Relaxed structures from a DFT study of SiH4 adsorbed on Mo(321) precovered with 10.8 F per nm²

They can include metastable forms and reference structures, such as a clean host or a free molecule. Learned potentials proposed many of the starting structures, and made any amorphous part.

A slab (F12H4Mo66Si), relaxed in rev-vdW-DF2 with the first 30 atoms held:
83
Lattice="9.9571 0 0 -1.9914 11.1768 0 0 0 27.5" pbc="T T F"
Mo 0 0 6
Mo 7.966 1.863 6
Mo 5.974 3.726 6
Mo 3.983 5.588 6
Mo 1.991 7.451 6
Mo 0 9.314 6
Mo 2.987 0.532 6.841
Mo 0.996 2.395 6.841
Mo 8.961 4.258 6.841
Mo 6.97 6.121 6.841
Mo 4.978 7.983 6.841
Mo 2.987 9.846 6.841
Mo 5.974 1.065 7.683
Mo 3.983 2.927 7.683
Mo 1.991 4.79 7.683
Mo 0 6.653 7.683
Mo 7.966 8.516 7.683
Mo 5.974 10.379 7.683
Mo 8.961 1.597 8.525
Mo 6.97 3.46 8.525
Mo 4.978 5.322 8.525
Mo 2.987 7.185 8.525
Mo 0.996 9.048 8.525
Mo -0.996 10.911 8.525
Mo 3.983 0.266 9.366
Mo 1.991 2.129 9.366
Mo 0 3.992 9.366
Mo 7.966 5.854 9.366
Mo 5.974 7.717 9.366
Mo 3.983 9.58 9.366
Mo 6.994 0.813 10.211
Mo 5.003 2.676 10.21
Mo 3.011 4.539 10.211
Mo 1.019 6.402 10.212
Mo -0.972 8.265 10.212
Mo 6.993 10.127 10.212
Mo 0.047 1.304 11.095
Mo 8.014 3.167 11.095
Mo 6.022 5.03 11.094
Mo 4.03 6.893 11.094
Mo 2.038 8.756 11.095
Mo 0.046 10.618 11.095
Mo 4.994 0.014 11.848
Mo 3.002 1.878 11.85
Mo 6.987 7.467 11.849
Mo 4.994 9.328 11.848
Mo 1.012 3.741 11.851
Mo -0.979 5.605 11.85
Mo 7.933 0.4 12.74
Mo 5.942 2.264 12.741
Mo 3.951 4.128 12.74
Mo 1.962 5.991 12.741
Mo -0.031 7.853 12.745
Mo 7.935 9.714 12.743
Mo 1.027 1.168 13.525
Mo 8.991 3.033 13.526
Mo 6.995 4.892 13.524
Mo 5.005 6.755 13.524
Mo 3.013 8.618 13.525
Mo 1.021 10.48 13.525
Mo 3.985 1.52 14.372
Mo 1.996 3.385 14.373
Mo -0.002 5.245 14.374
Mo 7.962 7.105 14.374
Mo 5.972 8.968 14.372
Mo 3.98 10.83 14.372
F 9.017 1.227 14.628
F 7.032 3.101 14.637
F 5.062 4.974 14.652
F 3.071 6.836 14.652
F 1.078 8.7 14.655
F -0.915 10.563 14.655
F 5.188 0.81 15.903
F 3.225 2.698 15.895
F 1.245 4.582 15.891
F -0.794 6.396 15.905
F 7.172 8.259 15.904
F 5.185 10.124 15.902
H 8.77 3.227 16.744
H 0.708 1.719 16.843
Si 9.43 2.163 17.56
H 8.502 1.01 17.715
H -0.15 2.723 18.886

A slab (F12H4Mo66Si), relaxed in rev-vdW-DF2 with the first 30 atoms held:
83
Lattice="9.9571 0 0 -1.9914 11.1768 0 0 0 27.5" pbc="T T F"
Mo 0 0 6
Mo 7.966 1.863 6
Mo 5.974 3.726 6
Mo 3.983 5.588 6
Mo 1.991 7.451 6
Mo 0 9.314 6
Mo 2.987 0.532 6.841
Mo 0.996 2.395 6.841
Mo 8.961 4.258 6.841
Mo 6.97 6.121 6.841
Mo 4.978 7.983 6.841
Mo 2.987 9.846 6.841
Mo 5.974 1.065 7.683
Mo 3.983 2.927 7.683
Mo 1.991 4.79 7.683
Mo 0 6.653 7.683
Mo 7.966 8.516 7.683
Mo 5.974 10.379 7.683
Mo 8.961 1.597 8.525
Mo 6.97 3.46 8.525
Mo 4.978 5.322 8.525
Mo 2.987 7.185 8.525
Mo 0.996 9.048 8.525
Mo -0.996 10.911 8.525
Mo 3.983 0.266 9.366
Mo 1.991 2.129 9.366
Mo 0 3.992 9.366
Mo 7.966 5.854 9.366
Mo 5.974 7.717 9.366
Mo 3.983 9.58 9.366
Mo 6.994 0.813 10.211
Mo 5.003 2.676 10.21
Mo 3.011 4.539 10.212
Mo 1.019 6.402 10.213
Mo -0.972 8.265 10.212
Mo 6.994 10.128 10.212
Mo 0.047 1.305 11.095
Mo 8.014 3.167 11.095
Mo 6.022 5.03 11.094
Mo 4.03 6.893 11.094
Mo 2.038 8.756 11.095
Mo 0.047 10.618 11.095
Mo 4.994 0.015 11.848
Mo 3.003 1.878 11.85
Mo 6.987 7.466 11.849
Mo 4.994 9.328 11.848
Mo 1.012 3.741 11.851
Mo -0.979 5.604 11.85
Mo 7.933 0.4 12.74
Mo 5.942 2.264 12.741
Mo 3.952 4.128 12.74
Mo 1.962 5.991 12.741
Mo -0.031 7.853 12.745
Mo 7.935 9.714 12.743
Mo 1.027 1.168 13.526
Mo 8.99 3.033 13.525
Mo 6.996 4.892 13.523
Mo 5.005 6.755 13.524
Mo 3.013 8.618 13.524
Mo 1.021 10.48 13.525
Mo 3.986 1.52 14.372
Mo 1.996 3.384 14.373
Mo -0.002 5.245 14.374
Mo 7.963 7.106 14.374
Mo 5.972 8.967 14.372
Mo 3.979 10.83 14.372
F 9.016 1.227 14.627
F 7.034 3.102 14.639
F 5.062 4.974 14.652
F 3.071 6.837 14.652
F 1.079 8.7 14.655
F -0.915 10.563 14.655
F 5.188 0.809 15.903
F 3.228 2.701 15.894
F 1.242 4.579 15.892
F -0.795 6.395 15.905
F 7.173 8.259 15.904
F 5.184 10.123 15.902
H 0.743 1.702 16.81
H 8.786 3.188 16.775
Si 9.474 2.118 17.559
H 8.565 0.951 17.713
H -0.084 2.66 18.887

A slab (F12H4Mo66Si), relaxed in rev-vdW-DF2 with the first 30 atoms held:
83
Lattice="9.9571 0 0 -1.9914 11.1768 0 0 0 27.5" pbc="T T F"
Mo 0 0 6
Mo 7.966 1.863 6
Mo 5.974 3.726 6
Mo 3.983 5.588 6
Mo 1.991 7.451 6
Mo 0 9.314 6
Mo 2.987 0.532 6.841
Mo 0.996 2.395 6.841
Mo 8.961 4.258 6.841
Mo 6.97 6.121 6.841
Mo 4.978 7.983 6.841
Mo 2.987 9.846 6.841
Mo 5.974 1.065 7.683
Mo 3.983 2.927 7.683
Mo 1.991 4.79 7.683
Mo 0 6.653 7.683
Mo 7.966 8.516 7.683
Mo 5.974 10.379 7.683
Mo 8.961 1.597 8.525
Mo 6.97 3.46 8.525
Mo 4.978 5.322 8.525
Mo 2.987 7.185 8.525
Mo 0.996 9.048 8.525
Mo -0.996 10.911 8.525
Mo 3.983 0.266 9.366
Mo 1.991 2.129 9.366
Mo 0 3.992 9.366
Mo 7.966 5.854 9.366
Mo 5.974 7.717 9.366
Mo 3.983 9.58 9.366
Mo 7 0.808 10.215
Mo 4.997 2.682 10.197
Mo 3.008 4.543 10.195
Mo 1.011 6.41 10.215
Mo -0.973 8.258 10.205
Mo 6.993 10.129 10.2
Mo 0.051 1.317 11.086
Mo 8.018 3.182 11.09
Mo 6.014 5.043 11.092
Mo 4.017 6.908 11.076
Mo 2.024 8.772 11.105
Mo 0.048 10.628 11.086
Mo 5.015 0.032 11.831
Mo 3.01 1.861 11.853
Mo 1.031 3.739 11.859
Mo -0.981 5.591 11.899
Mo 7 7.463 11.864
Mo 4.986 9.309 11.871
Mo 7.938 0.424 12.746
Mo 5.972 2.31 12.739
Mo 3.975 4.152 12.731
Mo 7.939 9.749 12.711
Mo 1.988 6.035 12.756
Mo 0.016 7.884 12.764
Mo 0.989 1.113 13.491
Mo 6.916 4.88 13.515
Mo 3.035 8.634 13.509
Mo 9.016 2.989 13.554
Mo 5.005 6.691 13.566
Mo 1.082 10.492 13.596
Mo 2.013 3.489 14.332
Mo 7.934 7.227 14.266
Mo 4.02 10.903 14.334
Mo 3.972 1.504 14.361
Mo 0.038 5.17 14.375
Mo 6.019 9.007 14.372
H 3.664 4.428 14.518
F 7.077 3.098 14.641
F -0.869 10.521 14.618
F 9.101 1.238 14.706
F 3.102 6.874 14.654
F -0.166 7.951 14.903
F 5.741 5.54 15.182
F 1.949 9.376 15.199
F 8.531 5.766 15.739
F 5.247 0.895 15.868
F 2.977 2.369 15.919
F 7.159 8.277 15.903
F 5.235 10.185 15.862
H 0.878 6.162 16.168
Si 1.677 4.903 16.512
H 3.007 5.399 16.961
H 0.954 4.232 17.633

A slab (F12H4Mo66Si), relaxed in rev-vdW-DF2 with the first 30 atoms held:
83
Lattice="9.9571 0 0 -1.9914 11.1768 0 0 0 27.5" pbc="T T F"
Mo 0 0 6
Mo 7.966 1.863 6
Mo 5.974 3.726 6
Mo 3.983 5.588 6
Mo 1.991 7.451 6
Mo 0 9.314 6
Mo 2.987 0.532 6.841
Mo 0.996 2.395 6.841
Mo 8.961 4.258 6.841
Mo 6.97 6.121 6.841
Mo 4.978 7.983 6.841
Mo 2.987 9.846 6.841
Mo 5.974 1.065 7.683
Mo 3.983 2.927 7.683
Mo 1.991 4.79 7.683
Mo 0 6.653 7.683
Mo 7.966 8.516 7.683
Mo 5.974 10.379 7.683
Mo 8.961 1.597 8.525
Mo 6.97 3.46 8.525
Mo 4.978 5.322 8.525
Mo 2.987 7.185 8.525
Mo 0.996 9.048 8.525
Mo -0.996 10.911 8.525
Mo 3.983 0.266 9.366
Mo 1.991 2.129 9.366
Mo 0 3.992 9.366
Mo 7.966 5.854 9.366
Mo 5.974 7.717 9.366
Mo 3.983 9.58 9.366
Mo 6.994 0.814 10.212
Mo 5.002 2.676 10.212
Mo 3.011 4.539 10.212
Mo 1.019 6.402 10.211
Mo -0.972 8.264 10.21
Mo 6.994 10.127 10.212
Mo 0.047 1.304 11.094
Mo 8.012 3.167 11.095
Mo 6.021 5.03 11.095
Mo 4.03 6.893 11.095
Mo 2.04 8.756 11.095
Mo 0.048 10.618 11.094
Mo 3.004 1.878 11.849
Mo 1.011 3.74 11.848
Mo -0.98 5.603 11.848
Mo 6.986 7.466 11.85
Mo 4.996 0.016 11.85
Mo 4.995 9.33 11.851
Mo 7.936 0.403 12.741
Mo 5.943 2.264 12.745
Mo 3.952 4.126 12.743
Mo 1.959 5.988 12.74
Mo -0.033 7.852 12.741
Mo 7.935 9.717 12.74
Mo 1.022 1.167 13.524
Mo 8.987 3.03 13.524
Mo 6.995 4.892 13.525
Mo 5.01 6.756 13.525
Mo 3.016 8.621 13.525
Mo 1.021 10.48 13.523
Mo 3.98 1.517 14.374
Mo 1.989 3.379 14.372
Mo -0.003 5.241 14.372
Mo 7.968 7.108 14.372
Mo 5.979 8.973 14.373
Mo 3.981 10.833 14.374
F 3.042 6.816 14.627
F 1.058 8.69 14.639
F 9.045 1.248 14.652
F 7.053 3.112 14.655
F 5.06 4.975 14.655
F -0.912 10.563 14.652
F 5.179 0.806 15.905
F 3.19 2.671 15.904
F 1.202 4.534 15.902
F -0.787 6.397 15.903
F 7.209 8.287 15.894
F 5.227 10.169 15.891
H 4.712 7.29 16.829
H 2.812 8.793 16.757
Si 3.481 7.723 17.559
H 2.558 6.566 17.71
H 3.866 8.273 18.887

A slab (F12H4Mo66Si), relaxed in rev-vdW-DF2 with the first 30 atoms held:
83
Lattice="9.9571 0 0 -1.9914 11.1768 0 0 0 27.5" pbc="T T F"
Mo 0 0 6
Mo 7.966 1.863 6
Mo 5.974 3.726 6
Mo 3.983 5.588 6
Mo 1.991 7.451 6
Mo 0 9.314 6
Mo 2.987 0.532 6.841
Mo 0.996 2.395 6.841
Mo 8.961 4.258 6.841
Mo 6.97 6.121 6.841
Mo 4.978 7.983 6.841
Mo 2.987 9.846 6.841
Mo 5.974 1.065 7.683
Mo 3.983 2.927 7.683
Mo 1.991 4.79 7.683
Mo 0 6.653 7.683
Mo 7.966 8.516 7.683
Mo 5.974 10.379 7.683
Mo 8.961 1.597 8.525
Mo 6.97 3.46 8.525
Mo 4.978 5.322 8.525
Mo 2.987 7.185 8.525
Mo 0.996 9.048 8.525
Mo -0.996 10.911 8.525
Mo 3.983 0.266 9.366
Mo 1.991 2.129 9.366
Mo 0 3.992 9.366
Mo 7.966 5.854 9.366
Mo 5.974 7.717 9.366
Mo 3.983 9.58 9.366
Mo 6.994 0.813 10.21
Mo 5.002 2.676 10.212
Mo 3.011 4.539 10.212
Mo 1.02 6.402 10.212
Mo -0.972 8.265 10.212
Mo 6.993 10.127 10.211
Mo 0.048 1.305 11.095
Mo 8.014 3.167 11.094
Mo 6.022 5.03 11.094
Mo 4.029 6.893 11.095
Mo 2.038 8.755 11.095
Mo 0.047 10.619 11.095
Mo 4.994 0.015 11.85
Mo -0.979 5.604 11.849
Mo 6.986 7.465 11.848
Mo 4.994 9.329 11.848
Mo 3.003 1.879 11.851
Mo 1.013 3.742 11.85
Mo 7.933 0.401 12.741
Mo 5.943 2.265 12.74
Mo 3.953 4.128 12.741
Mo 1.96 5.99 12.744
Mo -0.031 7.852 12.743
Mo 7.933 9.714 12.74
Mo 1.025 1.17 13.525
Mo 8.987 3.029 13.523
Mo 6.997 4.892 13.524
Mo 5.004 6.755 13.524
Mo 3.012 8.617 13.525
Mo 1.027 10.482 13.525
Mo 3.987 1.522 14.373
Mo 1.99 3.382 14.374
Mo -0.003 5.243 14.374
Mo 7.964 7.105 14.372
Mo 5.971 8.967 14.372
Mo 3.985 10.834 14.372
F 9.023 1.238 14.637
F -0.94 10.541 14.628
F 7.054 3.112 14.653
F 5.063 4.974 14.652
F 3.07 6.837 14.655
F 1.077 8.701 14.655
F 5.215 0.834 15.895
F 3.237 2.719 15.891
F 1.197 4.533 15.905
F -0.793 6.397 15.904
F 7.176 8.26 15.902
F 5.187 10.123 15.903
H 0.816 1.358 16.741
H 0.712 11.018 16.85
Si 1.465 0.288 17.559
H -1.461 10.316 17.704
H 1.834 0.844 18.889

A slab (F12H4Mo66Si), relaxed in rev-vdW-DF2 with the first 30 atoms held:
83
Lattice="9.9571 0 0 -1.9914 11.1768 0 0 0 27.5" pbc="T T F"
Mo 0 0 6
Mo 7.966 1.863 6
Mo 5.974 3.726 6
Mo 3.983 5.588 6
Mo 1.991 7.451 6
Mo 0 9.314 6
Mo 2.987 0.532 6.841
Mo 0.996 2.395 6.841
Mo 8.961 4.258 6.841
Mo 6.97 6.121 6.841
Mo 4.978 7.983 6.841
Mo 2.987 9.846 6.841
Mo 5.974 1.065 7.683
Mo 3.983 2.927 7.683
Mo 1.991 4.79 7.683
Mo 0 6.653 7.683
Mo 7.966 8.516 7.683
Mo 5.974 10.379 7.683
Mo 8.961 1.597 8.525
Mo 6.97 3.46 8.525
Mo 4.978 5.322 8.525
Mo 2.987 7.185 8.525
Mo 0.996 9.048 8.525
Mo -0.996 10.911 8.525
Mo 3.983 0.266 9.366
Mo 1.991 2.129 9.366
Mo 0 3.992 9.366
Mo 7.966 5.854 9.366
Mo 5.974 7.717 9.366
Mo 3.983 9.58 9.366
Mo 6.986 0.802 10.221
Mo 4.993 2.669 10.216
Mo 3.015 4.532 10.184
Mo 1.01 6.401 10.187
Mo -0.987 8.266 10.209
Mo 6.977 10.138 10.245
Mo 7.986 3.177 11.04
Mo 0.039 1.312 11.077
Mo 6.01 5.054 11.126
Mo 4.024 6.92 11.08
Mo 2.014 8.786 11.051
Mo 0.048 10.645 11.11
Mo 1.037 3.728 11.833
Mo -0.997 5.623 11.84
Mo 5.031 0 11.874
Mo 3.022 1.865 11.852
Mo 6.961 7.444 11.903
Mo 4.996 9.302 11.886
Mo 1.937 6.062 12.64
Mo 3.948 4.201 12.713
Mo -0.026 7.911 12.739
Mo 5.997 2.356 12.773
Mo 7.932 9.742 12.769
Mo 7.984 0.496 12.898
Mo 9.076 3.152 13.399
Mo 7.012 4.861 13.547
Mo 1.046 1.143 13.613
Mo 2.972 8.515 13.555
Mo 1.071 10.47 13.57
Mo 4.798 6.669 13.652
Mo 3.976 1.545 14.348
Mo 2.009 3.481 14.311
Mo 8.051 7.18 14.31
Mo 5.924 8.997 14.338
Mo 0.084 5.384 14.361
Mo 3.936 10.839 14.374
H 7.412 1.052 14.533
F -0.805 10.431 14.639
F 6.239 3.252 14.717
F 4.062 4.975 14.701
F 1.14 8.704 14.71
Si 9.042 1.297 15.158
F 6.327 5.927 15.229
H 8.74 2.888 15.277
F 3.698 7.507 15.267
H 0.797 1.545 15.377
F 7.277 8.434 15.792
F 5.14 0.783 15.909
F 3.194 2.678 15.854
F 1.221 4.59 15.879
F -0.766 6.425 15.903
F 5.03 9.972 15.928
H 8.754 0.803 16.529

A slab (F12Mo66), relaxed in rev-vdW-DF2 with the first 30 atoms held:
78
Lattice="9.9571 0 0 -1.9914 11.1768 0 0 0 27.5" pbc="T T F"
Mo 0 0 6
Mo 7.966 1.863 6
Mo 5.974 3.726 6
Mo 3.983 5.588 6
Mo 1.991 7.451 6
Mo 0 9.314 6
Mo 2.987 0.532 6.841
Mo 0.996 2.395 6.841
Mo 8.961 4.258 6.841
Mo 6.97 6.121 6.841
Mo 4.978 7.983 6.841
Mo 2.987 9.846 6.841
Mo 5.974 1.065 7.683
Mo 3.983 2.927 7.683
Mo 1.991 4.79 7.683
Mo 0 6.653 7.683
Mo 7.966 8.516 7.683
Mo 5.974 10.379 7.683
Mo 8.961 1.597 8.525
Mo 6.97 3.46 8.525
Mo 4.978 5.322 8.525
Mo 2.987 7.185 8.525
Mo 0.996 9.048 8.525
Mo -0.996 10.911 8.525
Mo 3.983 0.266 9.366
Mo 1.991 2.129 9.366
Mo 0 3.992 9.366
Mo 7.966 5.854 9.366
Mo 5.974 7.717 9.366
Mo 3.983 9.58 9.366
Mo 6.984 0.81 10.214
Mo 4.996 2.676 10.209
Mo 3.01 4.54 10.208
Mo 1.021 6.409 10.2
Mo -0.977 8.257 10.212
Mo 6.986 10.118 10.217
Mo 0.047 1.31 11.062
Mo 8.004 3.181 11.062
Mo 6.003 5.056 11.116
Mo 4.019 6.913 11.1
Mo 2.03 8.783 11.069
Mo 0.051 10.62 11.088
Mo 1.008 3.74 11.835
Mo 4.998 0.008 11.87
Mo 3 1.881 11.857
Mo 8.959 5.593 11.87
Mo 6.966 7.468 11.892
Mo 4.992 9.304 11.874
Mo 7.953 0.446 12.719
Mo 3.975 4.182 12.744
Mo 1.927 6.045 12.683
Mo 7.941 9.787 12.75
Mo 5.96 2.319 12.773
Mo -0.026 7.909 12.753
Mo 0.985 1.205 13.48
Mo 8.998 2.925 13.456
Mo 7.064 4.902 13.483
Mo 1.071 10.498 13.545
Mo 3.038 8.575 13.571
Mo 4.827 6.658 13.667
Mo 1.947 3.421 14.34
Mo 0.052 5.323 14.348
Mo 8.048 7.191 14.309
Mo 5.982 9.059 14.326
Mo 3.987 1.525 14.37
Mo 4.027 10.925 14.376
F 7.104 3.125 14.655
F 4.047 4.959 14.719
F 1.132 8.728 14.675
F -0.881 10.647 14.664
F 6.316 5.884 15.208
F 3.726 7.521 15.266
F 7.281 8.426 15.794
F 5.237 0.888 15.904
F 3.092 2.583 15.879
F 1.141 4.506 15.899
F -0.741 6.433 15.878
F 5.21 10.181 15.89
